compound & space group & system & functional & remark & result \\
\hline
RuO$_{2}$ & #136 & hydrogen trapped by the ruthenium vacancy, H next to 1 O & DFT-r2SCAN & run without spin, though r2SCAN would give the crystal moments; rough, from a coarse k-mesh & relaxation volume 0.5 Å³ \\
amorphous In-Ga-Zn oxide (In:Ga:Zn = 1:3:2) & - & Zn atom (bonded to 4 O; 2.23 Å from the defect) at interstitial H (charge -1; as a hydroxyl; nearest metals Zn at 2.2 Å, Ga at 2.5 Å, Ga at 2.7 Å, In at 2.8 Å and Ga at 3.0 Å) & DFT-r2SCAN & such values missed their lab check; a learned potential made the glass; it may ionize in a larger cell; metals trap two of the electrons, and in HSE06 such forms are almost never as stable as charge +1; includes a lasting rearrangement of the glass & zinc-67 quadrupolar coupling C_Q 28.8 MHz; EFG asymmetry parameter η 0.67 \\
gaseous ZrI & - & name: zirconium monoiodide & PBE0-D3(BJ)//ωB97X-D3(BJ) & a ground state's spin is unsure & IP_vert 6.55 eV \\
siloxane-bridged α-quartz SiO$_{2}$(0001) with 1.4 HCl/nm² adsorbed on the bare surface & - & reaction HCl(g) → HCl(surface, split or whole), 1.44 nm² cell & RPBE//r2SCAN+rVV10 & not checked against measurements; a rebuilt layer, which a real surface needn't reach & average ΔE of reaction over the coverage range from zero to the present coverage -0.66 eV; mean reaction energy between 0.7 nm⁻² and this coverage -0.65 eV \\
4H-SiC & P63mc & interstitial H next to interstitial N, 4H polytype, charge +1, spin 1/2, about Cs symmetry & DFT-HSE06 & - & net unpaired spin on all carbon atoms combined 0.37 electrons; net unpaired spin on all hydrogen atoms combined 0.01 electrons; net unpaired spin on all nitrogen atoms combined 0.47 electrons; net unpaired spin on all silicon atoms combined 0.16 electrons \\
unsupported (100) slab of rutile TiO$_{2}$ (space group P42/mnm) containing 6 cation layers & - & 2×2 cell, with 3 H2O taken up on each face per 54 Å² cell & r2SCAN+rVV10 & not checked against measurements; sensitive to the arrangement of H; the k-mesh can miss a band edge & electron affinity from the bulk CBM, averaged over both surfaces 4.31 eV \\
carbon–iodine neutral-atom pair in isolation & - & lowest electronic state found, head-on collision, by centre-of-mass energy & scalar-relativistic MP2 & not checked against measurements & minimum approach distance at an energy of 1000 eV 0.4373 Å; minimum approach distance at an energy of 3000 eV 0.2762 Å \\
reaction As(O)H(g) + e⁻ → AsO⁻(g) + H(g) & - & - & B2GP-PLYP-D3(BJ)//ωB97X-D3(BJ) & not checked against measurements & reaction threshold energy from thermochemistry at 0 K 1.14 eV \\
the reaction W((CH3)3CN)(N(CH3)2)* → W(N(CH3)2)* + (CH3)3CN* on W(110) & - & - & r2SCAN+rVV10//rev-vdW-DF2 & the same calculation in rev-vdW-DF2 missed its lab check; an earlier saddle may be higher; the saddle is mainly another motion than the bond's breaking & forward activation barrier from the adsorbed reactant 0.55 eV \\
MoOI$_{4}$ adsorbed on Si-terminated t-MoSi$_{2}$(112) & - & - & r2SCAN+rVV10//rev-vdW-DF2 & the same calculation in rev-vdW-DF2 missed its lab check on binding energies; the surface itself rearranges; some starts fell apart, so it may be short-lived & adsorption Gibbs free energy ΔG$_{ads}$(T, p) at T = 200 °C and p = 10 Pa, harmonic approximation -3.22 eV; adsorption Gibbs free energy ΔG$_{ads}$(T, p) at T = 300 °C and p = 10 Pa, harmonic approximation -2.92 eV; adsorption Gibbs free energy ΔG$_{ads}$(T, p) at T = 400 °C and p = 10 Pa, harmonic approximation -2.63 eV \\
gaseous GaCl3(NCMe) & - & name: (acetonitrile)trichlorogallium & binary-encounter-Bethe (BEB) theory on Hartree-Fock orbitals with an ωB97M-V threshold & not checked against measurements & total electron-impact ionization cross section Q$_{ion}$(12 eV) 0.203 Å²; total electron-impact ionization cross section Q$_{ion}$(15 eV) 2.25 Å²; total electron-impact ionization cross section Q$_{ion}$(20 eV) 6.21 Å²; total electron-impact ionization cross section Q$_{ion}$(30 eV) 11.8 Å²; total electron-impact ionization cross section Q$_{ion}$(50 eV) 16.5 Å²; total electron-impact ionization cross section Q$_{ion}$(70 eV) 17.6 Å² \\
bare Ru(0001) & - & reaction Ru(tmm)(CO)3 → Ru(tmm)(CO)2* + CO* (Ru(tmm)(CO)3 = tricarbonyl(trimethylenemethane)ruthenium) at a full inhibitor layer of HCOOH (bound by HCOOH → CHO2* + ½ H2; 7.6 per nm²), less one molecule per cell,, 1.57 nm² cell & optB88-vdW//r2SCAN+rVV10 & not checked against measurements; the inhibitors move aside, over an unknown barrier & reaction energy with the products still adsorbed, referenced to the separated reactants -0.34 eV \\
SiF3CH3 adsorbed on Ni/Si-terminated NiSi(111) & - & - & rev-vdW-DF2 & - & internal C-H bond length of the adsorbate 1.10 Å; internal C-Si bond length of the adsorbate 1.83 Å; longest Si-F bond length in the adsorbate 1.60 Å \\
a-InGaO (In:Ga = 3:1) & - & Ga atom (with a share of the trapped electrons; neighbours O at 1.82, 1.88 and 2.00 Å; H at 1.55 Å; nearest metal Ga at 2.76 Å; 1.55 Å from the defect) at an O vacancy holding one H (charge -1; as H on metal; the missing O was bonded to 1 In and 2 Ga; nearest metals Ga at 1.7 Å, Ga at 1.9 Å, In at 2.0 Å, In at 3.2 Å and Ga at 3.2 Å) & DFT-r2SCAN & such values missed their lab check; a learned potential made the glass; it may ionize in a larger cell; metals trap two of the electrons, and in HSE06 such forms are almost never as stable as charge +1 & ⁷¹Ga quadrupole coupling constant (C_Q) -32.2 MHz; EFG asymmetry parameter η 0.70 \\
the reaction CO* → C* + O* on Ni-terminated δ-Ni2Si(100) (axes b < a < c) & - & - & rev-vdW-DF2 & the surface itself rearranges; a much lower path may exist & stretched C-O bond length in the TS geometry (bond breaking) 1.96 Å; rigid-slab imaginary frequency at the first-order saddle point, given as a positive number 278 cm-1; transition-state net Bader charge of the adsorbate -2.12 e; zero-point energy correction to the forward activation energy -0.05 eV \\
amorphous InGaZnO_x (In/Ga/Zn molar ratio 2/1/1) & - & O atom (bonded to 2 In and 2 Zn; 3.21 Å from the defect) at interstitial H (charge +1; as a hydroxyl; nearest metals Ga at 2.4 Å, In at 2.5 Å, Zn at 2.6 Å, In at 2.6 Å and Zn at 3.0 Å) & LAK on r2SCAN geometries & such values missed their lab check; a learned potential made the glass & ¹⁷O QCC (C_Q) 0.96 MHz \\
Pca21-phase Hf$_{0.5}$Zr$_{0.5}$O$_{2}$ doped with 6.25% Gd and 6.25% Sc (cation-site basis) and containing 3.12% compensating O vacancies (O-site basis) & - & stress-free, one quasi-random Hf14Zr14Gd2Sc2O62 cell, single domain, axis 1 the long one and 3 along the polarization as counted from fluorite & r2SCAN+rVV10 & not checked against measurements; the polar phase is strongly distorted & elastic constant C$_{11}$ 323 GPa; elastic constant C$_{22}$ 416 GPa; elastic constant C$_{33}$ 409 GPa; elastic constant C$_{23}$ 137 GPa; elastic constant C$_{13}$ 104 GPa; elastic constant C$_{12}$ 130 GPa \\
EI fragmentation Pb(OH)$_{2}$ + e⁻ → [OH]⁺ + Pb(OH) + 2e⁻ (gas phase) & - & - & CCSD(T)//ωB97X-D3(BJ) & not checked against measurements & reaction threshold energy from thermochemistry at 0 K 16.37 eV \\
a-InZnO (In:Zn = 1:1) & - & In atom (with a share of the trapped electrons; neighbours O at 2.11, 2.14, 2.26 and 2.46 Å; nearest metal In at 2.83 Å; 1.69 Å from the defect) at an O vacancy holding one H (charge -1; as H on metal; the missing O was bonded to 3 In and 1 Zn; nearest metals In at 1.7 Å, In at 2.3 Å, In at 2.5 Å, In at 2.5 Å and Zn at 3.5 Å) & r2SCAN ΔSCF & not checked against measurements; a learned potential made the glass; it may ionize in a larger cell; metals trap two of the electrons, and in HSE06 such forms are almost never as stable as charge +1; without the cell's charged background, about 0.2 eV higher per unit of positive charge & In 3d core-level binding energy shift relative to the In average in the defect-free film -0.57 eV \\
gaseous ZrCl2 & - & name: zirconium dichloride & ωB97M-V//ωB97X-D3(BJ) & - & Zr(5s) character of the attached electron's orbital at the anion's equilibrium geometry 64 %; Zr(4d) character of the attached electron's orbital at the anion's equilibrium geometry 34 %; rms radius of the added electron's orbital at the anion equilibrium geometry 2.2 Å \\
clean Rh(111) & - & Si atom (bonded to 3 Rh of the surface) of the adsorbed product of the step SiH3* → SiH2* + H* (earlier: SiH4 dissociates at its bond to H), coverage 1.01 per nm² & RPBE ΔSCF on r2SCAN+rVV10 geometries & not checked against measurements; two H had left the Si atom beforehand, which the equation doesn't show; the product may have lower forms & ΔBE(Si 2p3/2) vs. Si bonded to 4 H in gas-phase SiH$_{4}$, after adding the work function Φ of the adsorbate-free surface -3.43 eV \\
a-GaZnO (Ga:Zn = 2:1) & - & nearest metal to an H on metal at an O vacancy holding one H (charge -1; with two electrons trapped on metals) & HSE06 ΔSCF on r2SCAN geometries & not checked against measurements; a learned potential made the glass; most sites are probably less stable than at charge +1 & dispersion (1 s.d.) of gallium 2p core-level shifts among the 4 such sites occupied by gallium 0.43 eV \\
amorphous InGaZnO_x (In/Ga/Zn molar ratio 5/1/6) & - & O atom (bonded to 1 In and 3 Zn at 1.93 to 2.08 Å), defect-free, quenched sample 2 & r2SCAN with semicore states & such values missed their lab check; a learned potential made the glass & ¹⁷O QCC (C_Q) 2.58 MHz \\
gaseous SiH2(OMe) & - & name: dihydrido(methoxo)silicon & binary-encounter-Bethe (BEB) theory on Hartree-Fock orbitals with an ωB97M-V threshold & not checked against measurements & total electron-impact ionization cross section Q$_{ion}$(8 eV) 0.00723 Å²; total electron-impact ionization cross section Q$_{ion}$(10 eV) 0.315 Å²; total electron-impact ionization cross section Q$_{ion}$(12 eV) 0.593 Å²; total electron-impact ionization cross section Q$_{ion}$(15 eV) 1.31 Å²; total electron-impact ionization cross section Q$_{ion}$(20 eV) 2.92 Å²; total electron-impact ionization cross section Q$_{ion}$(30 eV) 5.53 Å² \\